Calculations on Pb$_2$Ag$_3$Cl$_7$ in Cm with r2SCAN+rVV10 yield a G-modulus of 11 GPa and an E of 31 GPa.
Calculations on Be$_3$HgTe$_4$ in P$\bar{4}$3m with r²SCAN yield a G-modulus of 29 GPa and an E of 74 GPa.